Simulation summary

formula, space group, case, method, remark, result
Ti₅Si₃, P6₃/mcm, "Ti vacancy defect, site of multiplicity 6 and symmetry m2m", r2SCAN + dilute-defect thermodynamics, this method missed its lab check on diffusion in compounds; uses lower magnetic states in which it wasn't relaxed, "Arrhenius formation energy at 300 °C at exact stoichiometry 3.48 eV; effective defect formation energy E_f,eff from the local Arrhenius slope of concentration at 300 °C, off-stoichiometric with 0.2 at.% excess Si 2.51 eV; effective defect formation energy E_f,eff from the local Arrhenius slope of concentration at 300 °C, off-stoichiometric with 0.2 at.% excess Ti 4.08 eV"
NbSi2, P6222, Si vacancy, r2SCAN + dilute-defect thermodynamics, this method missed its lab check on diffusion in compounds, "Arrhenius formation energy at 300 °C at exact stoichiometry 2.41 eV; effective defect formation energy E_f,eff from the local Arrhenius slope of concentration at 300 °C, off-stoichiometric with 0.2 at.% excess Nb 1.23 eV; effective defect formation energy E_f,eff from the local Arrhenius slope of concentration at 300 °C, off-stoichiometric with 0.2 at.% excess Si 3.52 eV"
RhSi, P2₁3, "native Rh interstitial, most favourable hollow-site position identified, excluding dumbbell configurations", RPBE + dilute-defect thermodynamics, not checked against measurements, "Arrhenius formation energy at 300 °C at exact stoichiometry 3.74 eV; effective defect formation energy E_f,eff from the local Arrhenius slope of concentration at 300 °C, off-stoichiometric with 0.2 at.% excess Rh 2.73 eV; effective defect formation energy E_f,eff from the local Arrhenius slope of concentration at 300 °C, off-stoichiometric with 0.2 at.% excess Si 4.76 eV"
Pd₂Si, P-62m, "native Si interstitial, Si-Si split interstitial at an Si site, axis close to ⟨001⟩", r2SCAN + dilute-defect thermodynamics, "not checked against measurements; the crystal distorts easily, so it may depend on the cell; may depend on the cell's size", "Arrhenius formation energy at 300 °C at exact stoichiometry 0.62 eV; effective defect formation energy E_f,eff from the local Arrhenius slope of concentration at 300 °C, off-stoichiometric with 0.2 at.% excess Pd 1.66 eV; effective defect formation energy E_f,eff from the local Arrhenius slope of concentration at 300 °C, off-stoichiometric with 0.2 at.% excess Si 0.00 eV"
CaSi₂, R-3m, "native Ca interstitial, most favourable hollow-site position identified, excluding dumbbell configurations", r2SCAN + dilute-defect thermodynamics, not checked against measurements, "Arrhenius formation energy at 300 °C at exact stoichiometry 3.96 eV; effective defect formation energy E_f,eff from the local Arrhenius slope of concentration at 300 °C, off-stoichiometric with 0.2 at.% excess Ca 1.99 eV; effective defect formation energy E_f,eff from the local Arrhenius slope of concentration at 300 °C, off-stoichiometric with 0.2 at.% excess Si 4.95 eV"
ZrAl₃, Pm-3m, antisite Zr on the Al sublattice, PBEsol + dilute-defect thermodynamics, not checked against measurements, "Arrhenius formation energy at 300 °C at exact stoichiometry 0.86 eV; effective defect formation energy E_f,eff from the local Arrhenius slope of concentration at 300 °C, off-stoichiometric with 0.2 at.% excess Al 1.88 eV; effective defect formation energy E_f,eff from the local Arrhenius slope of concentration at 300 °C, off-stoichiometric with 0.2 at.% excess Zr 0.00 eV"
YAl₃, P6₃/mmc, Y vacancy defect, RPBE + dilute-defect thermodynamics, the same calculation in r2SCAN missed its lab check on diffusion in compounds, "Arrhenius formation energy at 300 °C at exact stoichiometry 1.61 eV; effective defect formation energy E_f,eff from the local Arrhenius slope of concentration at 300 °C, off-stoichiometric with 0.2 at.% excess Al 0.53 eV; effective defect formation energy E_f,eff from the local Arrhenius slope of concentration at 300 °C, off-stoichiometric with 0.2 at.% excess Y 3.56 eV"
AlNi, Pm-3m, "antisite–interstitial pair (Al_Ni + Ni_i), most stable configuration found", r2SCAN + dilute-defect thermodynamics, not checked against measurements, "Arrhenius formation energy at 300 °C at exact stoichiometry 5.63 eV; effective defect formation energy E_f,eff from the local Arrhenius slope of concentration at 300 °C, off-stoichiometric with 0.2 at.% excess Al 4.94 eV; effective defect formation energy E_f,eff from the local Arrhenius slope of concentration at 300 °C, off-stoichiometric with 0.2 at.% excess Ni 5.97 eV"